Relaxed structures from a DFT study of Ga on Si's site next to O on C's site in SiC (P63mc)

They can include metastable forms and reference structures, such as a clean host or a free molecule. Learned potentials proposed many of the starting structures, and made any amorphous part.

A periodic cell (C199GaOSi199, net moment 1 μB), relaxed in DD-r2SCAN (15.1% exact exchange):
400
Lattice="15.3472 0 0 -7.6736 13.2911 0 0 0 20.0951" pbc="T T T"
Si 3.068 0 -0.001
Si 15.344 0.002 0.004
Si 1.529 2.656 0.005
Si 4.601 2.658 0
Si -0.003 5.316 0
Si 3.066 5.316 0.001
Si 6.136 5.316 -0.001
Si -1.537 7.974 -0.002
Si 1.532 7.973 -0.001
Si 4.602 7.974 -0.001
Si 7.671 7.975 -0.001
Si -3.072 10.632 -0.002
Si 6.136 10.633 -0.001
Si 9.206 10.632 -0.002
C 3.067 0 1.881
C 6.134 -0.001 1.88
C 15.342 0.004 1.892
C 1.525 2.656 1.895
C 4.598 2.657 1.884
C 7.665 2.658 1.879
C 10.73 2.658 1.875
C 13.801 2.656 1.885
C -0.005 5.314 1.886
C 3.065 5.315 1.886
C 6.134 5.316 1.883
C 9.202 5.316 1.881
C 12.272 5.316 1.883
C -1.538 7.973 1.882
C 1.53 7.971 1.883
C 4.601 7.974 1.883
C 7.67 7.975 1.883
C 10.739 7.974 1.881
C -3.073 10.631 1.882
C -0.005 10.63 1.88
C 3.064 10.627 1.877
C 6.135 10.633 1.883
C 9.205 10.632 1.88
C 1.526 13.289 1.875
C 4.596 13.284 1.875
Si -0.014 1.775 2.525
Si 3.065 1.77 2.515
Si 6.132 1.77 2.51
Si 9.196 1.768 2.504
Si 12.258 1.763 2.493
Si -1.542 4.431 2.505
Si 1.531 4.429 2.517
Si 4.6 4.429 2.513
Si 7.668 4.429 2.51
Si 10.735 4.429 2.506
Si -3.074 7.09 2.508
Si -0.004 7.087 2.512
Si 3.066 7.088 2.513
Si 6.135 7.089 2.512
Si 9.204 7.089 2.51
Si -4.608 9.747 2.51
Si -1.538 9.745 2.511
Si 1.53 9.743 2.509
Si 4.6 9.746 2.511
Si 7.67 9.748 2.512
Si -6.139 12.404 2.508
Si -3.073 12.404 2.511
Si -0.007 12.402 2.508
Si 3.057 12.398 2.501
Si 6.132 12.404 2.514
C -0.035 1.787 4.444
C 3.061 1.771 4.405
C 6.131 1.769 4.399
C 9.19 1.766 4.393
C 12.244 1.76 4.376
C -1.546 4.429 4.405
C 1.531 4.429 4.408
C 4.601 4.429 4.403
C 7.668 4.429 4.4
C 10.734 4.428 4.397
C -3.074 7.089 4.398
C -0.004 7.082 4.403
C 3.067 7.088 4.403
C 6.137 7.089 4.402
C 9.205 7.089 4.4
C -4.606 9.746 4.399
C -1.539 9.742 4.4
C 1.528 9.74 4.398
C 4.6 9.747 4.401
C 7.671 9.749 4.401
C -6.135 12.405 4.388
C -3.072 12.402 4.4
C -0.01 12.399 4.397
C 3.049 12.394 4.38
C 6.132 12.408 4.402
Si 1.531 2.66 5.033
Si 4.601 2.658 5.026
Si 7.663 2.656 5.02
Si 10.716 2.652 5.008
Si 13.745 2.663 4.956
Si -0.001 5.313 5.025
Si 3.071 5.318 5.027
Si 6.136 5.317 5.024
Si 9.201 5.317 5.02
Si 12.265 5.323 5.012
Si -1.537 7.971 5.023
Si 1.533 7.972 5.024
Si 4.602 7.976 5.024
Si 7.671 7.978 5.023
Si 10.739 7.976 5.021
Si -6.139 10.635 5.021
Si -3.071 10.631 5.022
Si -0.005 10.628 5.021
Si 3.061 10.628 5.019
Si 6.135 10.636 5.024
Si -7.669 13.282 5.026
Si -4.605 13.289 5.025
Si -1.54 13.288 5.022
Si 1.523 13.283 5.017
Si 4.577 13.273 5.014
O 13.481 2.695 6.684
C 1.591 2.648 6.908
C 4.624 2.659 6.909
C 7.669 2.656 6.904
C 10.712 2.651 6.894
C 0.013 5.336 6.906
C 3.08 5.321 6.91
C 6.143 5.319 6.908
C 9.206 5.317 6.904
C 12.28 5.309 6.897
C -4.6 7.969 6.905
C -1.534 7.967 6.907
C 1.539 7.978 6.908
C 4.608 7.979 6.908
C 7.675 7.978 6.907
C -6.128 10.624 6.905
C -3.066 10.627 6.906
C -0.004 10.627 6.905
C 3.058 10.62 6.903
C 6.14 10.643 6.907
C -7.586 13.266 6.87
C -4.581 13.289 6.909
C -1.535 13.287 6.906
C 1.509 13.286 6.901
C 4.508 13.25 6.86
Si 1.557 0.875 7.535
Si 4.615 0.886 7.537
Si 7.665 0.883 7.533
Si 10.721 0.867 7.523
Si 3.1 3.549 7.544
Si 6.146 3.547 7.536
Si 9.192 3.545 7.532
Si 12.204 3.558 7.497
Si -1.529 6.198 7.538
Si 1.55 6.212 7.542
Si 4.612 6.209 7.537
Si 7.674 6.208 7.535
Si 10.74 6.202 7.534
Si -3.066 8.857 7.535
Si 0.003 8.858 7.536
Si 3.07 8.862 7.535
Si 6.141 8.87 7.535
Si 9.213 8.859 7.534
Si -4.597 11.517 7.535
Si -1.534 11.516 7.534
Si 1.529 11.515 7.532
Si 4.585 11.519 7.524
Si 7.689 11.524 7.53
Ga 13.804 0.791 7.566
Si 0.221 3.646 7.638
C 1.544 0.892 9.43
C 4.611 0.888 9.428
C 7.676 0.887 9.425
C 10.744 0.883 9.418
C 3.087 3.547 9.433
C 6.149 3.547 9.427
C 9.216 3.545 9.422
C 12.305 3.532 9.375
C -1.523 6.201 9.426
C 1.545 6.211 9.431
C 4.611 6.207 9.427
C 7.679 6.205 9.425
C 10.751 6.2 9.422
C -3.065 8.86 9.425
C 0.004 8.861 9.426
C 3.075 8.866 9.427
C 6.144 8.866 9.426
C 9.213 8.862 9.425
C -4.599 11.52 9.426
C -1.532 11.519 9.425
C 1.536 11.519 9.423
C 4.608 11.529 9.422
C 7.679 11.528 9.425
C 13.82 0.906 9.521
C 0.033 3.56 9.476
Si 3.075 0.001 10.049
Si 6.143 0 10.048
Si 9.211 0 10.044
Si 7.68 2.658 10.046
Si 10.753 2.651 10.03
Si -3.057 5.313 10.033
Si 6.145 5.319 10.048
Si 9.213 5.317 10.045
Si -4.6 7.975 10.046
Si -1.53 7.976 10.047
Si 4.61 7.98 10.047
Si 7.677 7.979 10.046
Si -6.136 10.638 10.046
Si -3.066 10.633 10.047
Si 0.003 10.634 10.046
Si 3.075 10.64 10.045
Si 6.143 10.642 10.042
Si 0.007 0.01 10.064
Si 12.283 0.01 10.061
Si -1.517 2.66 10.06
Si 1.564 2.657 10.071
Si 4.617 2.658 10.052
Si 0.017 5.335 10.072
Si 3.079 5.32 10.052
Si 1.542 7.982 10.051
C 0.011 0 11.947
C 3.075 0 11.935
C 6.143 0 11.932
C 9.212 0.001 11.93
C 12.275 0 11.944
C -1.529 2.673 11.944
C 1.546 2.658 11.948
C 4.612 2.659 11.936
C 7.68 2.659 11.93
C 10.753 2.661 11.919
C -3.064 5.312 11.921
C 0.006 5.326 11.948
C 3.075 5.319 11.935
C 6.143 5.318 11.932
C 9.213 5.317 11.929
C -4.601 7.974 11.929
C -1.531 7.975 11.931
C 1.539 7.979 11.935
C 4.608 7.978 11.932
C 7.677 7.977 11.93
C -6.135 10.634 11.932
C -3.066 10.633 11.931
C 0.003 10.634 11.931
C 3.073 10.636 11.931
C 6.142 10.637 11.93
Si 0.005 1.774 12.567
Si 3.079 1.77 12.569
Si 6.145 1.772 12.561
Si 9.215 1.774 12.554
Si 12.284 1.775 12.562
Si -1.53 4.437 12.569
Si 1.542 4.433 12.567
Si 4.609 4.432 12.562
Si 7.678 4.432 12.558
Si 10.748 4.431 12.554
Si -3.066 7.088 12.554
Si 0.005 7.096 12.568
Si 3.074 7.092 12.562
Si 6.142 7.091 12.559
Si 9.211 7.09 12.558
Si -4.601 9.747 12.559
Si -1.532 9.748 12.559
Si 7.676 9.75 12.558
Si 1.539 9.75 12.56
Si 4.608 9.751 12.559
Si -6.132 12.405 12.567
Si -3.065 12.405 12.561
Si 0.004 12.406 12.559
Si 3.071 12.406 12.564
Si 6.143 12.408 12.563
C 9.212 1.774 14.446
C 7.676 4.431 14.448
C 10.746 4.431 14.446
C -3.068 7.088 14.446
C 6.141 7.09 14.45
C 9.21 7.089 14.448
C -4.602 9.747 14.449
C -1.533 9.747 14.45
C 4.606 9.749 14.45
C 7.675 9.748 14.449
C 0.002 12.406 14.449
C 0.002 1.774 14.456
C 3.074 1.772 14.457
C 6.142 1.773 14.451
C 12.28 1.775 14.452
C -1.533 4.435 14.457
C 1.538 4.432 14.456
C 4.607 4.431 14.452
C 0.003 7.092 14.455
C 3.072 7.09 14.452
C 1.537 9.748 14.451
C -6.134 12.405 14.456
C -3.067 12.405 14.451
C 3.07 12.405 14.453
C 6.141 12.406 14.453
Si 0.002 0.001 15.073
Si 3.072 -0.001 15.075
Si 6.141 0 15.07
Si 9.21 0.001 15.069
Si 12.279 0.001 15.071
Si -1.533 2.661 15.073
Si 1.538 2.659 15.075
Si 4.607 2.659 15.073
Si 7.677 2.659 15.068
Si 10.745 2.66 15.069
Si -3.069 5.318 15.072
Si 0.002 5.319 15.075
Si 3.072 5.318 15.074
Si 6.141 5.318 15.071
Si 9.21 5.317 15.068
Si -4.603 7.975 15.068
Si -1.534 7.976 15.071
Si 1.537 7.977 15.073
Si 4.606 7.976 15.071
Si 7.675 7.976 15.069
Si -6.137 10.633 15.072
Si -3.068 10.633 15.07
Si 0.001 10.634 15.07
Si 3.071 10.634 15.071
Si 6.141 10.634 15.071
C 0 0.001 16.958
C 3.069 0 16.958
C 6.138 0 16.954
C 9.207 0.001 16.953
C 12.277 0 16.955
C -1.535 2.659 16.958
C 1.535 2.659 16.959
C 4.604 2.659 16.957
C 7.673 2.659 16.953
C 10.742 2.659 16.953
C -3.071 5.317 16.955
C 0 5.317 16.958
C 3.07 5.317 16.958
C 6.139 5.317 16.955
C 9.208 5.317 16.953
C -4.604 7.975 16.953
C -1.536 7.975 16.955
C 1.535 7.975 16.956
C 4.605 7.975 16.955
C 7.673 7.975 16.954
C -6.139 10.633 16.957
C -3.07 10.633 16.955
C -0.001 10.633 16.954
C 3.069 10.632 16.955
C 6.139 10.633 16.956
Si 1.534 0.886 17.586
Si 4.604 0.887 17.584
Si 7.672 0.887 17.581
Si 10.742 0.886 17.58
Si 13.812 0.886 17.584
Si -0.001 3.544 17.586
Si 3.068 3.544 17.587
Si 6.138 3.545 17.583
Si 9.207 3.545 17.58
Si 12.276 3.545 17.583
Si -1.536 6.203 17.584
Si 1.535 6.203 17.585
Si 4.604 6.203 17.584
Si 7.673 6.203 17.582
Si 10.742 6.203 17.582
Si -3.07 8.861 17.583
Si -0.001 8.861 17.583
Si 3.069 8.86 17.583
Si 6.139 8.861 17.583
Si 9.208 8.861 17.582
Si -4.605 11.519 17.584
Si -1.536 11.519 17.582
Si 1.534 11.519 17.581
Si 4.604 11.518 17.582
Si 7.673 11.52 17.585
C 1.532 0.886 19.477
C 4.602 0.886 19.473
C 7.67 0.886 19.47
C 10.739 0.885 19.47
C 13.809 0.885 19.474
C -0.004 3.543 19.477
C 3.065 3.543 19.478
C 6.135 3.545 19.473
C 9.203 3.545 19.47
C 12.274 3.544 19.473
C -1.537 6.201 19.474
C 1.532 6.201 19.475
C 4.601 6.202 19.475
C 7.67 6.203 19.472
C 10.74 6.202 19.473
C -3.072 8.86 19.473
C -0.002 8.859 19.473
C 3.067 8.858 19.472
C 6.137 8.86 19.473
C 9.206 8.86 19.472
C -4.606 11.519 19.474
C -1.537 11.518 19.472
C 1.532 11.518 19.47
C 4.601 11.516 19.47
C 7.671 11.52 19.476
Si 6.136 0 20.092
Si 9.203 -0.001 20.088
Si 7.669 2.658 20.091
Si 10.736 2.658 20.087
Si 13.808 2.657 20.093
Si 9.204 5.317 20.092
Si 12.274 5.316 20.092
Si 10.74 7.975 20.093
Si -0.003 10.632 20.092
Si 3.066 10.63 20.09
Si 4.6 13.288 20.089

A periodic cell (C199GaOSi199, charge -1), relaxed in DD-r2SCAN (15.1% exact exchange):
400
Lattice="15.3472 0 0 -7.6736 13.2911 0 0 0 20.0951" pbc="T T T"
Si 3.067 0 0.001
Si 6.136 0 -0.001
Si 15.342 0.004 0.005
Si 1.527 2.657 0.007
Si 4.598 2.658 0.002
Si 3.065 5.316 0.004
Si 6.133 5.317 0
Si -1.538 7.973 -0.001
Si 1.531 7.973 0.002
Si 4.6 7.975 0.002
Si 7.669 7.976 0
Si -3.072 10.632 0
Si -0.003 10.631 -0.001
Si 6.135 10.633 0
Si 9.204 10.634 0
C 3.067 0 1.88
C 15.34 0.007 1.891
C 1.521 2.655 1.894
C 4.594 2.657 1.885
C 7.66 2.659 1.877
C 10.719 2.661 1.859
C 13.795 2.659 1.875
C -0.003 5.316 1.874
C 3.062 5.314 1.887
C 6.131 5.317 1.883
C 9.198 5.318 1.878
C 12.263 5.322 1.869
C -1.538 7.972 1.883
C 1.529 7.97 1.886
C 4.598 7.974 1.884
C 7.667 7.977 1.883
C 10.735 7.977 1.879
C -3.072 10.631 1.882
C -0.004 10.629 1.882
C 3.063 10.628 1.879
C 6.133 10.634 1.882
C 9.203 10.634 1.88
C -1.539 13.289 1.881
C 1.526 13.288 1.874
C 4.594 13.278 1.859
Si -0.02 1.779 2.53
Si 3.06 1.77 2.52
Si 6.128 1.77 2.512
Si 9.191 1.769 2.502
Si 12.243 1.757 2.466
Si -1.546 4.445 2.484
Si 1.526 4.428 2.521
Si 4.596 4.429 2.516
Si 7.664 4.43 2.511
Si 10.731 4.43 2.502
Si -3.078 7.093 2.506
Si -0.005 7.082 2.519
Si 3.064 7.086 2.517
Si 6.133 7.09 2.514
Si 9.201 7.091 2.511
Si -4.61 9.749 2.511
Si -1.538 9.743 2.513
Si 1.53 9.742 2.515
Si 4.599 9.748 2.515
Si 7.668 9.75 2.514
Si -6.141 12.407 2.512
Si -3.073 12.403 2.513
Si -0.005 12.402 2.511
Si 3.06 12.4 2.506
Si 6.131 12.408 2.516
C 12.213 1.751 4.32
C -0.055 1.8 4.449
C 3.056 1.769 4.406
C 6.125 1.767 4.398
C 9.179 1.767 4.387
C 1.527 4.425 4.409
C 4.597 4.428 4.405
C 7.662 4.43 4.4
C 10.727 4.431 4.392
C -1.557 4.457 4.357
C -3.081 7.098 4.393
C -0.006 7.071 4.411
C 3.066 7.085 4.405
C 6.134 7.09 4.403
C 9.2 7.092 4.4
C -1.536 9.738 4.402
C 1.531 9.737 4.403
C 4.602 9.749 4.402
C -4.609 9.751 4.399
C 7.67 9.752 4.402
C -6.136 12.411 4.387
C -3.069 12.4 4.4
C -0.006 12.398 4.398
C 3.057 12.398 4.387
C 6.133 12.413 4.4
Si 13.691 2.693 4.887
Si 0.002 0 5.038
Si 12.263 0.005 5.026
Si 4.595 2.655 5.03
Si 7.656 2.656 5.021
Si 10.707 2.65 5.005
Si -0.014 5.289 5.042
Si 3.063 5.312 5.032
Si 6.13 5.318 5.026
Si 9.196 5.319 5.021
Si 12.259 5.331 5.007
Si -1.537 7.964 5.026
Si 1.529 7.964 5.03
Si 4.6 7.978 5.026
Si 7.667 7.982 5.025
Si 10.735 7.981 5.021
Si -6.141 10.641 5.025
Si -3.069 10.628 5.023
Si -0.002 10.626 5.024
Si 3.065 10.634 5.025
Si 6.136 10.645 5.027
Si -4.603 13.287 5.028
Si -1.537 13.286 5.023
Si 1.528 13.286 5.02
Si 1.524 2.658 5.055
O 13.238 2.824 6.478
C 12.248 0.029 6.877
C 1.626 2.64 6.92
C 4.629 2.656 6.911
C 7.653 2.658 6.904
C 10.657 2.662 6.893
C -0.016 5.236 6.927
C 3.073 5.313 6.914
C 6.134 5.321 6.909
C 9.191 5.325 6.905
C 12.246 5.348 6.894
C -1.531 7.952 6.909
C 1.532 7.955 6.911
C 4.605 7.981 6.909
C 7.669 7.985 6.908
C 10.738 7.981 6.905
C -6.126 10.623 6.908
C -3.058 10.619 6.907
C 0.003 10.622 6.907
C 3.072 10.635 6.907
C 6.143 10.651 6.908
C -7.558 13.248 6.871
C -4.562 13.277 6.909
C -1.524 13.283 6.907
C 1.524 13.29 6.903
Si 1.576 0.869 7.529
Si 4.624 0.882 7.536
Si 7.675 0.884 7.532
Si 10.744 0.885 7.52
Si 3.101 3.54 7.544
Si 6.139 3.546 7.536
Si 9.167 3.549 7.533
Si 12.146 3.594 7.463
Si -1.529 6.168 7.537
Si 1.517 6.163 7.541
Si 4.6 6.209 7.538
Si 7.664 6.214 7.534
Si 10.725 6.219 7.533
Si -3.063 8.849 7.534
Si 0.002 8.847 7.534
Si 3.067 8.862 7.535
Si 6.136 8.88 7.535
Si 9.209 8.866 7.534
Si -4.591 11.511 7.534
Si -1.528 11.512 7.534
Si 1.537 11.519 7.53
Si 7.692 11.536 7.531
Si 4.612 11.568 7.524
Ga 13.939 0.994 7.584
Si 0.076 3.409 7.652
C 1.55 0.889 9.432
C 4.617 0.886 9.43
C 7.68 0.887 9.425
C 10.751 0.886 9.419
C 3.096 3.545 9.437
C 6.15 3.548 9.429
C 9.213 3.548 9.423
C 12.309 3.532 9.358
C -1.52 6.194 9.429
C 1.545 6.206 9.432
C 4.61 6.208 9.429
C 7.676 6.208 9.426
C 10.748 6.201 9.423
C -3.063 8.856 9.426
C 0.005 8.858 9.426
C 3.075 8.867 9.427
C 6.142 8.869 9.426
C 9.214 8.862 9.426
C -4.594 11.517 9.427
C -1.528 11.517 9.426
C 1.539 11.52 9.423
C 4.612 11.534 9.423
C 7.685 11.525 9.428
C 0.061 3.563 9.527
C 13.83 0.894 9.561
Si 3.077 0.001 10.048
Si 6.147 -0.001 10.046
Si 9.22 0.003 10.041
Si 7.682 2.659 10.046
Si 10.761 2.654 10.022
Si -3.055 5.307 10.026
Si 3.077 5.316 10.05
Si 6.143 5.32 10.046
Si 9.212 5.318 10.043
Si -4.6 7.974 10.045
Si -1.527 7.968 10.044
Si 1.543 7.976 10.045
Si 4.609 7.981 10.045
Si 7.676 7.981 10.044
Si -6.135 10.638 10.045
Si -3.063 10.63 10.045
Si 0.007 10.632 10.044
Si 3.081 10.643 10.04
Si 6.146 10.648 10.04
Si 0.01 0.008 10.068
Si 12.296 0.014 10.06
Si -1.498 2.659 10.059
Si 1.569 2.658 10.079
Si 4.619 2.658 10.052
Si 0.025 5.321 10.075
C 6.146 -0.001 11.932
C 9.214 0.001 11.929
C 4.615 2.657 11.939
C 7.681 2.659 11.931
C 10.755 2.662 11.917
C -3.064 5.312 11.919
C 3.075 5.318 11.937
C 6.143 5.318 11.932
C 9.212 5.318 11.929
C -4.6 7.974 11.93
C -1.529 7.974 11.931
C 1.54 7.977 11.933
C 4.609 7.978 11.932
C 7.677 7.978 11.931
C -6.132 10.634 11.934
C -3.063 10.631 11.931
C 0.006 10.633 11.93
C 3.075 10.636 11.93
C 6.144 10.638 11.931
C -4.593 13.289 11.937
C 12.274 0 11.951
C -1.531 2.675 11.954
C 1.555 2.652 11.96
C 0.006 5.329 11.957
C -7.654 13.288 11.957
Si 0.007 1.774 12.568
Si 3.082 1.767 12.573
Si 6.147 1.771 12.561
Si 9.219 1.774 12.55
Si 12.287 1.776 12.561
Si -1.528 4.436 12.569
Si 1.541 4.43 12.568
Si 4.609 4.43 12.561
Si 7.678 4.432 12.557
Si 10.749 4.43 12.55
Si -3.065 7.085 12.551
Si 0.006 7.094 12.568
Si 3.074 7.09 12.56
Si 6.142 7.091 12.558
Si 9.211 7.09 12.556
Si -4.6 9.747 12.558
Si -1.53 9.746 12.557
Si 1.542 9.749 12.557
Si 4.61 9.752 12.557
Si 7.678 9.752 12.557
Si -6.128 12.405 12.57
Si -3.062 12.404 12.56
Si 0.007 12.405 12.557
Si 3.074 12.407 12.564
Si 6.145 12.411 12.562
C 9.213 1.774 14.445
C 7.675 4.431 14.448
C 10.746 4.432 14.445
C -3.067 7.088 14.446
C 6.141 7.09 14.45
C 9.21 7.09 14.447
C -4.601 9.747 14.45
C -1.532 9.747 14.449
C 1.538 9.748 14.449
C 4.607 9.749 14.45
C 7.676 9.749 14.45
C 0.003 12.405 14.449
C 0.003 1.774 14.46
C 3.077 1.769 14.462
C 6.143 1.771 14.452
C 12.279 1.774 14.454
C -1.533 4.437 14.46
C 1.539 4.432 14.459
C 4.607 4.43 14.453
C 0.003 7.094 14.458
C 3.072 7.09 14.452
C -6.131 12.404 14.46
C -3.065 12.404 14.452
C 3.069 12.404 14.455
C 6.142 12.406 14.455
Si 0.004 0.001 15.073
Si 6.142 -0.001 15.07
Si 9.21 0.001 15.068
Si 12.279 0.001 15.069
Si -1.533 2.661 15.072
Si 1.539 2.658 15.075
Si 4.608 2.658 15.074
Si 7.677 2.658 15.066
Si 10.745 2.66 15.067
Si -3.068 5.318 15.07
Si 0.002 5.32 15.074
Si 3.072 5.317 15.073
Si 6.141 5.318 15.069
Si 9.21 5.318 15.065
Si -4.602 7.975 15.067
Si -1.533 7.976 15.07
Si 1.538 7.977 15.072
Si 4.606 7.977 15.07
Si 7.675 7.977 15.068
Si -6.136 10.633 15.073
Si -3.067 10.632 15.07
Si 0.003 10.633 15.068
Si 3.071 10.633 15.07
Si 6.142 10.635 15.07
Si -4.599 13.289 15.077
C 9.206 5.318 16.95
C 0.001 0 16.957
C 3.07 0 16.961
C 6.138 0 16.955
C 9.206 0.001 16.952
C 12.277 0 16.954
C -1.536 2.659 16.956
C 1.535 2.658 16.959
C 4.604 2.659 16.958
C 7.672 2.659 16.951
C 10.74 2.66 16.952
C 0 5.318 16.958
C 3.07 5.317 16.958
C 6.138 5.317 16.954
C 12.275 5.318 16.954
C -4.605 7.976 16.952
C -1.536 7.975 16.955
C 1.535 7.975 16.956
C 4.604 7.975 16.955
C 7.673 7.976 16.953
C -6.139 10.633 16.957
C -3.07 10.633 16.955
C -0.001 10.632 16.953
C 3.068 10.631 16.954
C 6.14 10.633 16.955
Si 1.534 0.886 17.587
Si 4.604 0.886 17.585
Si 7.672 0.887 17.581
Si 10.741 0.886 17.578
Si 13.812 0.886 17.582
Si -0.001 3.544 17.584
Si 3.068 3.544 17.588
Si 6.137 3.545 17.583
Si 9.204 3.546 17.577
Si 12.275 3.545 17.579
Si -1.536 6.203 17.582
Si 1.535 6.203 17.584
Si 4.603 6.203 17.585
Si 7.672 6.204 17.581
Si 10.74 6.204 17.579
Si -3.071 8.861 17.583
Si -0.001 8.86 17.583
Si 3.069 8.86 17.584
Si 6.138 8.861 17.583
Si 9.207 8.861 17.582
Si -4.605 11.518 17.585
Si -1.535 11.519 17.583
Si 1.534 11.519 17.581
Si 4.603 11.517 17.58
Si 7.673 11.52 17.585
C 1.531 0.886 19.477
C 4.602 0.886 19.474
C 7.669 0.887 19.47
C 10.737 0.885 19.465
C 13.808 0.885 19.47
C -0.004 3.544 19.473
C 3.063 3.543 19.479
C 6.132 3.546 19.472
C 9.198 3.548 19.464
C 12.271 3.545 19.467
C -1.539 6.202 19.471
C 1.533 6.203 19.472
C 4.6 6.202 19.475
C 7.667 6.204 19.471
C 10.735 6.205 19.468
C -3.073 8.86 19.473
C -0.003 8.859 19.473
C 3.066 8.858 19.473
C 6.135 8.861 19.473
C 9.204 8.861 19.471
C -4.607 11.518 19.474
C -1.537 11.518 19.472
C 1.531 11.517 19.47
C 4.6 11.514 19.466
C 7.67 11.521 19.476
Si 9.203 -0.001 20.089
Si 7.666 2.659 20.091
Si 10.73 2.66 20.08
Si 13.806 2.658 20.088
Si -0.002 5.317 20.09
Si 9.201 5.318 20.09
Si 12.269 5.319 20.085
Si 10.737 7.976 20.092
Si 3.066 10.63 20.093
Si 4.599 13.284 20.082
